Calculated properties

An O atom (bonded to 1 Ga and 3 Zn; 2.75 Å from the defect) at an O vacancy holding one H (charge -1; as H on metal; the missing O was bonded to 4 Zn; nearest metals Zn at 1.8 Å, Zn at 1.8 Å, Zn at 2.0 Å, Zn at 2.2 Å and Ga at 3.1 Å) in amorphous ternary oxide containing gallium and zinc in a mole ratio of 1 to 2 was studied in LAK on r2SCAN geometries (remark: such values missed their lab check; a learned potential made the glass; it may ionize in a larger cell; metals trap two of the electrons, and in HSE06 such forms are almost never as stable as charge +1), where its quadrupole coupling C_Q of ¹⁷O equals -2.83 MHz.
Within r2SCAN+rVV10, a bilayer of GaSe-type GaInSe2 (Se-In-Ga-Se from the bottom) on SnSe2 sliding from AbC AbbA to AbC BccB stacking (sites lettered from the bottom, anions in capitals, strained to a common lattice) (remark: not checked against measurements; the shear stress is rough) is found to have a peak interlayer shear stress (out of AbC AbbA stacking) of 294 MPa.
Within LAK with a full core hole on r2SCAN geometries, an O atom (neighbours In at 2.10 Å (which has 5 O), In at 2.11 Å (5 O), In at 2.14 Å (5 O); 1.68 Å from the defect) at an O vacancy (charge +2; the missing O was bonded to 3 In and 1 Zn; nearest metals In at 2.2 Å, In at 2.3 Å, Zn at 2.7 Å, In at 2.7 Å and In at 3.4 Å) in amorphous ternary oxide containing indium and zinc in a mole ratio of 5 to 1 (1 eV broadening, energy scale calibrated to ZnO's measured peak) (remark: not checked against measurements; a learned potential made the glass) is found to have a peak cross-section of the O K-edge absorption (1st of 3 peaks) of 0.92 Mb, a peak cross-section of the O K-edge absorption (2nd of 3 peaks) of 0.76 Mb and a peak cross-section of the O K-edge absorption (3rd of 3 peaks) of 0.41 Mb.
Ca on Sn's site in rutile SnO2 (space group P42/mnm) (net spin 1 μB at charge -1 and 0 μB at charge -2) was studied in HISS (remark: such values missed their lab check), where its relaxation energy (charge -1, from the geometry of charge -2) equals 1.34 eV, its Huang Rhys factor (charge -1, from the geometry of charge -2) equals 41, its effective phonon energy (charge -1, along the -1/-2 configuration coordinate) equals 28 meV, its relaxation energy (charge -2, from the geometry of charge -1) equals 1.43 eV, its Huang Rhys factor (charge -2, from the geometry of charge -1) equals 39 and its effective phonon energy (charge -2, along the -1/-2 configuration coordinate) equals 32 meV.
Within RPBE, Nb_1 on Ag(111) (remark: the same calculation in r2SCAN+rVV10 missed its lab check on metal adatoms) is found to have an adsorption energy from the free atom (negative if bound) of -2.148 eV.
Within rev-vdW-DF2, H₂* → 2 H* on C₆H₆-precovered Mo(321) (1.8 C₆H₆/nm²) (1.67 nm² cell) (remark: not checked against measurements; it may split as it lands) is found to have a reaction energy (each species adsorbed separately) of -1.14 eV.
Within HSE06 on r2SCAN geometries, a Zn atom (neighbours O at 1.87, 1.93 and 1.95 Å; nearest metal Zn at 2.69 Å; 4.74 Å from the defect) at an O vacancy holding one H (charge 0; as H on metal; the missing O was bonded to 1 In and 2 Zn; nearest metals Zn at 1.8 Å, Zn at 1.9 Å, In at 2.7 Å, Zn at 3.2 Å and Zn at 3.7 Å) in amorphous ternary oxide containing indium and zinc in a mole ratio of 1 to 1 (remark: a learned potential made the glass; this form is never the stable one in HSE06) is found to have a net s spin on the atom (in its PAW sphere) of 0.002 electrons, a net p spin on the atom (in its PAW sphere) of 0.016 electrons and a net d spin on the atom (in its PAW sphere) of 0.017 electrons.
Within LC-ωPBE-D3(BJ)/SMD//B3LYP-D4, the Ge(SiH₃)₂(OH)-H + HO₂⁻ reaction (Ge-H oxidation in water, cluster model of SiGe) (3 further explicit waters, etchant at 1 mol/L, one-step oxidation) (remark: this method missed its lab check; ωB97M-V's barriers for Ge and SiGe are far above those from measured etch rates) is found to have a Gibbs energy barrier at 25 °C (largest rise from the reactants or any minimum reached first) of 138.7 kJ/mol and a log10 of the Eyring rate per bond in s⁻¹ (25 °C, 1 mol/L of etchant) of -11.5.
Sc solute in titanium (space group No. 194) was studied in RPBE on r2SCAN geometries (remark: the same calculation in r2SCAN missed its lab check on differences between solutes; this route is in doubt), where its equilibrium activation energy of diffusion by vacancies, from its most stable site equals 2.55 eV.
Within ωB97M-V//r2SCAN+rVV10, trisilylamine adsorbed on a free monolayer of WSe2 (coverage 0.66 per nm², intact) (remark: not checked against measurements) is found to have an adsorption energy (negative if bound) of -0.60 eV.
Within DFT (r2SCAN), a free-standing (0001) nanofilm (thickness 3.02 nm) of molybdenum phosphide (space group No. 187) (19 atomic layers, both faces Mo-terminated, with 5.5 N atoms/nm² adsorbed in an ordered layer on the top face, 300 K, current along [11-20], by projection on atomic spheres) is found to have a share of the ballistic conductance carried by surface states (over 75% of their weight within 5 Å of the surface) of 11 %.
the aqueous cleavage of the Si-Br bond of Si(SiH3)3-Br (a cluster model of silicon after a halogen's etch) by HF2⁻ (no further explicit waters, etchant at 1 mol/L, associative path) was studied in LC-ωPBE-D3(BJ)/SMD//B3LYP-D4 (remark: this method missed its lab check; the change with temperature is unreliable; rough, as its top isn't a saddle; with so few waters the barrier may be far off), where its log10 of the Eyring rate per bond in s⁻¹ (80 °C, 1 mol/L of etchant) equals 7.4.